With r²SCAN, we obtain for CeSiO4 (I41/amd) (at 300 K) a wavenumber below which vibrational modes carry 50% of the heat current of 77 cm^-1 and a wavenumber below which vibrational modes carry 90% of the heat current of 202 cm^-1.
Calculations on orthorhombic NiGaS2 (nickel gallium sulfide) (#24) (at a temperature of 600 K) with r²SCAN yield a third- to second-order force ratio F3/F2 in percent at classical thermal displacements of 30, a percentage contribution of four-phonon processes to the scattering of heat-carrying phonons of 22 and a percentage contribution of tunneling to thermal conductivity of 11.
With r²SCAN + SOC, we obtain for holes in SrAg2SnS4 (I222) (remark: The undoped crystal's own electrons and holes change the coefficient by 10 μV/K or more up to 10¹⁸ per cm³ at 600 K and up to 10¹⁹ at 900 K, and the second set's often at heavier doping and lower temperature too. Those values hang on the gap, and on giving electrons and holes the same relaxation time. r2SCAN usually makes a gap too narrow. HSE06 gives these bands a gap of 1.11 eV) a S (900 K, doping 1e+18 cm⁻³) of 164 μV K⁻¹, a S (900 K, doping 1e+19 cm⁻³) of 340 μV K⁻¹ and a S (900 K, doping 1e+20 cm⁻³) of 170 μV K⁻¹.
With r²SCAN+rVV10 and r²SCAN, we obtain for LaAgSeS (R-3m) an average ħω_LO of 26 meV.
With r²SCAN+U, we obtain for rhombohedral FeRhF6 (iron rhodium fluoride) (#148) (at a temperature of 300 K) a κL of 14 W/mK, an isotopically pure lattice thermal conductivity of 14 W/mK, a phonon thermal conductivity for a grain size of 100 nm of 9.2 W/mK, a thermal diffusivity due to phonons of 4.9 mm²/s, an isochoric volumetric heat capacity of 2.78 MJ/(m³ K) and a heat-capacity-weighted mean anharmonic linewidth relative to frequency (%) of 1.9.
Calculations on perovskite KCuF3 (I4/mcm) with r²SCAN and HSE06 yield a static dielectric constant κ of 6.6.
Calculations on rhombohedral HfP2S6 (#146) with r²SCAN and r²SCAN+rVV10 (remark: signs depend on the cell's orientation) yield a Pockels coefficient r22 of -2.88 pm/V, a Pockels coefficient r41 of 0.43 pm/V, a Pockels coefficient r33 of 0.21 pm/V, a Pockels coefficient r11 of -0.07 pm/V, a Pockels coefficient r51 of 0.07 pm/V and a Pockels coefficient r13 of 0.06 pm/V.
Experiment gives ZrOS (cubic, P213) a density of 4.87 g/cm³. With r²SCAN, we obtain for PbFCl-type ZrOS an E_hull of 29 meV/atom, an atomisation energy per atom of 6.60 eV per atom and a density ρ of 5.60 g/cm3.
Calculations on monoclinic BaGa4Se7 (barium gallium selenide) (#7) with r²SCAN and r²SCAN+rVV10 yield a maximum Pockels coefficient r_max of 4.78 pm/V, a maximum electro-optic figure of merit n³r of 75.6 pm/V and a max. EO figure of merit n³r/εr (εr parallel to the field) of 5.37 pm/V.
With r²SCAN, we obtain for trigonal Ca2MgO3 (calcium magnesium oxide) (#164) (at a temperature of 300 K) a κL along a in a single 100 nm grain of 8.2 W/mK, a phonon thermal conductivity in the b direction inside one 100 nm grain of 8.2 W/mK and a lattice thermal conductivity along the c axis within a single 100 nm grain of 8.4 W/mK.
With r²SCAN, we obtain for monoclinic CaHfSi2O7 (#5) (at a temperature of 600 K) a heat-carrier mean free path (median) of 3.0 nm, a median velocity of the phonons responsible for heat conduction of 3.1 km/s and a median lifetime of the phonons responsible for heat conduction of 1.0 ps.
With r²SCAN+rVV10, we obtain for tetragonal Ga2AlSb3 (gallium aluminum antimonide) (#119) a mean Ga on-site force constant of 130 N/m, a mean Al on-site force constant of 138 N/m and a mean Sb on-site force constant of 152 N/m.